Calculated properties

rev-vdW-DF2 on r2SCAN+rVV10 geometries run on amorphous H12Si108 (a-Si:H, 10 at.% H), reaction Si-Si + H2S → Si-SH + H-Si of one molecule with one Si-Si bond, one site selected for a low TS, d(Si–Si) = 2.35 Å, neighbors: 4 Si (attacked atom), 4 Si (leaving atom), angles to the bond at the leaving atom = 99°, 104°, 119° (remark: the same calculation in r2SCAN+rVV10 missed its lab check on reaction energies; a learned potential made the glass; other bonds change too; some cells of the glass have a lower form) finished: reaction energy (from the free gas and the empty glass, negative if favourable) = -0.35 eV
PBEsol ΔSCF on r2SCAN+rVV10 geometries run on clean m-ZrO2(001), S atom (in C2H5S; bonded to C, and to 2 Zr of the surface) of reacted EtSH (split into C2H5S (on Zr) and H (on O)), coverage = 0.93/nm2 (remark: its lab check passed, but had no case like this; the surface is metastable, as it has a lower form; other products may be lower) finished: core-level S 2p3/2 binding energy (from the vacuum level of the adsorbate-free surface, calibrated to one measured line) = 167.25 eV
TASK run on an O vacancy near the interface of amorphous La2O3 on amorphous HfO2, 5.2 Å into the amorphous HfO2 from interface 2, at a site bonded to 3 Hf (remark: one site in one model; shallow levels aren't counted; includes a wider rearrangement of the stack; a lower structure may be missing) finished: stable charge with the Fermi level at the VBM of amorphous La2O3 = 2 e, stable charge with the Fermi level at the CBM of amorphous La2O3 = -2 e
r2SCAN on r2SCAN+rVV10 geometries run on bare Cu(111) surface, adsorbed product of the step AlHMe2 → AlMe2* + H*, coverage = 1.14/nm2 (remark: the product may have lower forms) finished: work function with the adsorbate = 4.63 eV
r2SCAN on HSE06 geometries run on 4H-SiC [P63mc], P on C's site next to vanadium (V, which isn't a vacancy) on Si's site, 4H polytype, charge +1, spin 1/2, on the quasi-cubic site of C and the quasi-cubic site of Si, about Cs symmetry, nucleus: V with 4 C at 1.89 to 2.40 Å, 1 P at 2.31 Å and 1 Si at 2.63 Å, part of the defect and with the most spin (remark: not checked against measurements) finished: quadrupole coupling eQVzz/h of ⁵¹V = 4.98 MHz
RPBE ΔSCF on r2SCAN+rVV10 geometries run on bare Ta(110) surface, F atom (bonded to 3 Ta of the surface; one of 5 alike) of reacted SF6 (split into FS (on Ta) and 5 × F (on Ta)), coverage = 0.81/nm2 (remark: its lab check passed, but had no case like this; other products may be lower) finished: core-level F 1s binding energy (from the Fermi level, calibrated to one measured line) = 685.44 eV
r2SCAN with a full core hole run on amorphous phase of In-Ga-Zn-O with 3:1:2 cation stoichiometry, O atom (of those within 4 Å) whose 1s level changes most at an O vacancy (charge 0) (remark: such values missed their lab check; a learned potential made the glass; some sites may ionize in a larger cell; some sites include a lasting rearrangement of the glass) finished: centroid of the O K-edge absorption (over 528 to 548 eV, with 1 eV broadening, calibrated to ZnO's measured peak, mean over 24 sites) = 538.48 eV, centroid of the O K-edge absorption (over 528 to 548 eV, with 1 eV broadening, calibrated to ZnO's measured peak, lowest of 24 sites) = 538.12 eV, centroid of the O K-edge absorption (over 528 to 548 eV, with 1 eV broadening, calibrated to ZnO's measured peak, highest of 24 sites) = 539.02 eV, scatter (1σ) of the centroid of the O K-edge absorption (over 24 sites) = 0.20 eV, centroid of the O K-edge absorption (over 528 to 548 eV, with 1 eV broadening, calibrated to ZnO's measured peak, mean over the 5 sites where it's bonded to 3 In and 1 Zn) = 538.45 eV, centroid of the O K-edge absorption (over 528 to 548 eV, with 1 eV broadening, calibrated to ZnO's measured peak, mean over the 5 sites where it's bonded to 1 In, 1 Ga and 2 Zn) = 538.51 eV
r2SCAN+rVV10 run on Si(111) surface with each topmost Si atom bonded to one H atom, etch step (*Si)GeBr3 + HBr(g) → *SiH + GeBr4(g) (HBr breaking the last Ge-Si back bond), A_cell = 1.15 nm² finished: change in the cell's outward dipole (after the step, with any gaseous product gone, from the surface before the step) = 0.38 e Å
transition-state theory on RPBE//r2SCAN+rVV10 run on α-cristobalite SiO2(101) with 4.9 single silanols per nm², reaction O-H* + SiHMe3 → O-SiMe3* + H2 (first ligand exchange), 1.63 nm² cell (remark: r2SCAN+rVV10 missed its lab check on barriers) finished: log10 of the rate of crossing the barrier in s⁻¹ (from the gas at 1 Torr, per free site, 100 °C) = -24.8, log10 of the rate of crossing the barrier in s⁻¹ (from the gas at 1 Torr, per free site, 200 °C) = -19.3, log10 of the rate of crossing the barrier in s⁻¹ (from the gas at 1 Torr, per free site, 300 °C) = -15.7, log10 of the rate of crossing the barrier in s⁻¹ (from the gas at 1 Torr, per free site, 400 °C) = -13.2
r2SCAN+rVV10 on rescaled rev-vdW-DF2 geometries run on inward diffusion of C at the stepped Rh(211) surface, 1.4 C atoms/nm², from its most stable site up to 2.15 Å deep to that 2.15 to 4.3 Å deep (remark: the same calculation in rev-vdW-DF2 missed its lab check; the slab may have a lower magnetic state) finished: overall barrier (without zero-point energy) = 2.09 eV
r2SCAN+rVV10 run on amorphous As2Se3, reaction As-As + HCl → As-Cl + H-As of one molecule with one As-As bond, at one 2.55 Å bond picked for a low transition state, with the attacked As bonded to 2 Se and 1 As, and the leaving As to 1 Se and 2 As at angles of 85° and 101° to the bond, at the transition state (remark: a learned potential made the glass; the highest of 2 saddles; a higher saddle may lie on the way) finished: imaginary wavenumber with the rest of the glass held still = 86 cm-1, distance from the attacked As to the leaving As = 2.90 Å, distance from the attacked As to the molecule's Cl = 2.39 Å, distance from the molecule's Cl to the transferred H = 3.62 Å, distance from the leaving As to the transferred H = 1.53 Å
PBEsol ΔSCF on r2SCAN+rVV10 geometries run on Ge(100)-(2×1) with every dimer capped by one OH and one H, the OH groups aligned on one side of the row, O atom (in CHO; bonded to C, and to Ge of the surface) of reacted CO (turned into CHO2 (with OH from the slab, on Ge)), coverage = 0.78/nm2 (remark: other products may be lower) finished: core-level O 1s binding energy (from the vacuum level of the adsorbate-free surface, calibrated to one measured line) = 537.14 eV
HSE06 on r2SCAN geometries run on amorphous HfAl2O5 with one added Ti atom, total cell charge 0, mean over cells of the lowest-energy site (remark: not checked against measurements; a learned potential made the glass; an electronic state is unsure; the glass settled further in some cells) finished: solution energy (against a free Ti atom) = -2.95 eV
DFT-HSE06 run on alpha-gallium mononitride, Mo_{Ga} center, net charge +1, S = 1 spin state, roughly trigonal (C_3v) finished: net spin on all the Ga atoms = 0.14 electrons, net spin on all the Mo atoms = 1.57 electrons, net spin on all the N atoms = 0.29 electrons
DFT-r2SCAN run on polar o-HfO2 with 12.5% of the cations replaced by Y and 3.12% of the O sites left vacant as compensation, εxx = εyy = 0% referred to the polar phase's (001) plane, this phase's own lowest-energy orientation, one SQS realization, Hf28Y4O62 (remark: not checked against measurements) finished: shortest edge of the pseudocubic cell = 5.069 Å, middle edge of the pseudocubic cell = 5.124 Å, longest edge of the pseudocubic cell = 5.261 Å
transition-state theory on rev-vdW-DF2 run on lone S adatom on an octahedrally coordinated (1T) SnS2 monolayer (remark: the same calculation in r2SCAN+rVV10 missed its lab check on barriers; the prefactor is assumed, and may be tenfold off) finished: rate per path of hopping in the easiest direction (25 °C) = 140 s⁻¹, rate per path of hopping in the easiest direction (100 °C) = 25000 s⁻¹, rate per path of hopping in the easiest direction (250 °C) = 9.5e+06 s⁻¹, rate per path of hopping in the easiest direction (400 °C) = 2.7e+08 s⁻¹
rev-vdW-DF2 run on CH3CH* → CH3* + CH* on Co/Si-terminated CoSi2(110) (remark: not checked against measurements) finished: reaction energy (each species adsorbed separately) = 0.26 eV
CCSD(T)//ωB97X-D3(BJ) run on bond scission in a free FeF2(CO)2 molecule to form FeF2(CO) and CO (remark: not checked against measurements) finished: bond dissociation energy at 0 K = 0.50 eV
DFT-r2SCAN run on amorphous InGaZnO4, In atom (with a share of the trapped electrons; neighbours O at 2.07, 2.22 and 2.28 Å; nearest metal Zn at 3.05 Å; 2.08 Å from the defect) at an O vacancy holding one H (charge -1; as H on metal; the missing O was bonded to 3 In and 1 Zn; nearest metals In at 2.1 Å, In at 2.1 Å, In at 2.4 Å, Zn at 2.4 Å and Zn at 3.0 Å) (remark: a learned potential made the glass; it may ionize in a larger cell; metals trap two of the electrons, and in HSE06 such forms are almost never as stable as charge +1) finished: gain of s electrons in the atom's sphere (relative to the same atom without the defect) = 0.22
DFT-r2SCAN run on In-Ga-O in the amorphous phase (In:Ga at. ratio 1:2), 12 non-hydroxyl O atoms (those within 4 Å of the defect) at interstitial H (charge -1; as a hydroxyl; nearest metals Ga at 2.4 Å, In at 2.7 Å, Ga at 2.8 Å, Ga at 3.1 Å and Ga at 3.2 Å) (remark: not checked against measurements; a learned potential made the glass; metals trap two of the electrons, and in HSE06 such forms are almost never as stable as charge +1; includes a lasting rearrangement of the glass; without the cell's charged background, about 0.2 eV higher per unit of positive charge) finished: mean initial-state O 1s binding-energy shift (relative to the same atoms without the defect) = 0.17 eV
PBEsol on HSE06 geometries run on h-boron nitride, nearest-neighbor Al_{B}–Be_{B} pair, at the measured lattice, charge +1, spin 1, about C1 symmetry, nucleus: B with 3 N at 1.42 to 1.44 Å, 3.18 Å from the atom with the most spin finished: isotropic ¹¹B hyperfine coupling a = -5.44 MHz, axial ¹¹B hyperfine coupling b (A∥ = a + 2b) = -0.99 MHz, quadrupole coupling eQVzz/h of ¹¹B = 3.55 MHz, net spin on the atom (in its Voronoi cell) = -0.002 electrons
HSE06 on r2SCAN geometries run on amorphous In2O3, In atom (bonded to 5 O; 3.99 Å from the defect) at an O vacancy with one H 2.5 Å away (charge -1; as H on metal; the missing O was bonded to 3 In; the metals nearest to the vacant site are In at 1.7 Å, In at 2.0 Å, In at 2.5 Å, In at 3.3 Å and In at 4.0 Å) (remark: such values missed their lab check, which had only other elements; a learned potential made the glass; it may ionize in a larger cell; metals trap two of the electrons, and in HSE06 such forms are almost never as stable as charge +1) finished: quadrupole coupling C_Q of ¹¹⁵In = 121 MHz
LAK on r2SCAN geometries run on amorphous phase of In-Ga-Zn-O with 2:1:1 cation stoichiometry, Ga atom (bonded to 4 O and 1 H; to 5 O without the defect; 1.77 Å from the defect) at an O vacancy holding one H (charge +1; as H on metal; the missing O was bonded to 1 In, 2 Ga and 1 Zn; nearest metals Ga at 1.8 Å, Zn at 1.8 Å, In at 2.2 Å, Ga at 2.9 Å and In at 3.7 Å) (remark: such values missed their lab check; a learned potential made the glass) finished: quadrupole coupling C_Q of ⁷¹Ga = 32.8 MHz
ωB97M-V/SMD//B3LYP-D4 run on the aqueous cleavage of the Si-O bond of Si(CH3)2(OH)-OSiH3 (a cluster model of a low-k organosilicate) by HF with HCl, 3 further explicit waters, etchant at 1 mol/L, its parts already together, associative path (remark: this method missed its lab check) finished: gas-phase electronic part of the Gibbs energy barrier at 25 °C = -10.4 kJ/mol, continuum solvation part of the Gibbs energy barrier at 25 °C = 8.7 kJ/mol, zero-point part of the Gibbs energy barrier at 25 °C = 9.8 kJ/mol, thermal enthalpy part of the Gibbs energy barrier at 25 °C = 3.2 kJ/mol, entropic (-TΔS) part of the Gibbs energy barrier at 25 °C = 47.9 kJ/mol